Computed values

When Sc on Hf's site next to interstitial Li in monoclinic HfO2 (space group P21/c) (charge +1, spin 1/2, about C1 symmetry) is calculated with PBEsol on HSE06 geometries, the total hafnium spin population is -0.04 electrons, the total lithium spin population is 0.00 electrons, the total oxygen spin population is 1.05 electrons and the total scandium spin population is -0.01 electrons.
We ran r2SCAN on a Ga atom (with a share of the trapped electrons; neighbours O at 1.86, 1.87 and 1.92 Å; nearest metal In at 2.64 Å; 1.7 Å from the defect) at an O vacancy (charge 0; the missing O was bonded to 1 In, 1 Ga and 1 Zn; nearest metals In at 1.3 Å, Ga at 1.7 Å, Zn at 3.2 Å, In at 3.4 Å and Zn at 3.5 Å) in amorphous oxide with a metal composition of In:Ga:Zn = 1:2:1 (remark: not checked against measurements; a learned potential made the glass; includes a lasting rearrangement of the glass; with the core hole its sign may differ) and found that its initial-state contribution to the Ga 1s binding energy shift from the average over Ga atoms in the defect-free film is 0.57 eV and its change in the atom's initial-state Ga 1s binding energy on introducing the defect is 0.36 eV.
When the band of the O-H stretch of weakly hydrogen-bonded OH bonded to Si (the lower in wavenumber of 2 such; one mode per cell) at the reacting site after the step O-SiMe3* + MoO2Cl2 → O-MoO2Cl* + SiMe3Cl (earlier: SiMe3(NMe2) binds at O-H and loses NMe2 as HNMe2) on α-cristobalite SiO2(101) with 4.9 single silanols per nm² (1.6 nm² cell) is calculated with rev-vdW-DF2 (remark: such values missed their lab check in r2SCAN+rVV10; the product may have lower forms), the harmonic vibrational frequency is 3613 cm^-1.
We ran harmonic transition-state theory on rev-vdW-DF2 on the reaction HF* → F* + H* on Al/Ru-terminated RuAl(110) (remark: this method missed its lab check on barriers) and found that its decadic logarithm of the forward rate coefficient in s⁻¹ at 200 °C is 10.9, its decadic logarithm of the forward rate coefficient in s⁻¹ at 300 °C is 11.0, its decadic logarithm of the forward rate coefficient in s⁻¹ at 400 °C is 11.1, its log10 of the reverse reaction rate per site in s⁻¹ at unit coverages and 300 °C is 0.6 and its common logarithm of the reaction probability per molecule striking the surface from the gas at 300 °C is -0.8.
When a C atom (in C5H7O2, which has no bond to the surface; bonded to O and 2 C; one of 2 alike) of reacted acetylacetone (enol) (split into C5H7O2 (with no bond to the surface) and H (on N)) on AlN(101̄0) surface with every topmost Al capped by one NH₂ and every topmost N by one H (adsorbate coverage of 1.08 per nm²) is calculated with HSE06 ΔSCF on r2SCAN+rVV10 geometries (remark: its lab check passed, but had no case like this; other products may be lower), the C 1s core-level binding energy (CLBE, from the surface's pre-adsorption vacuum level, aligned to one measured peak) is 290.93 eV.
When the band of the Si-O stretch of O bonded to Ga and Si (mixed with the Ga-O stretch of O bonded to Ga and Si; one mode per cell) at the reacting site after the step O-H* + SiMe3(NMe2) → O-SiMe3* + HNMe2 on amorphous InGaZnO4 with 6.9 OH per nm² (1.2 nm² cell) is calculated with r2SCAN+rVV10 (remark: not checked against measurements; one small patch, and a learned potential made the glass; the product may have lower forms), the absolute IR intensity A per cell (E-field perpendicular to the surface) is 65 km/mol.
When the band of the skeletal bend at W bonded to five F and three Ru (mixed with the Ru-F stretch of F bonded to Ru and W; the higher in wavenumber of 2 such; one mode per cell) at the reacting site after the step WF6 → WF5* + F* on bare Ru(0001) surface (slab model with a cell area of 1.0 nm²) is calculated with r2SCAN+rVV10 (remark: such values missed their lab check in r2SCAN+rVV10; the product may have lower forms), the harmonic vibrational frequency is 359 cm^-1.
When W(CO)₆ adsorbed on Si(111) with monolayer CH₃ termination of the top Si atoms (associative (non-dissociative) adsorption at 0.87 nm⁻²) is calculated with r2SCAN+rVV10 (remark: not checked against measurements), the E_ads (negative for stable adsorption) is -0.34 eV.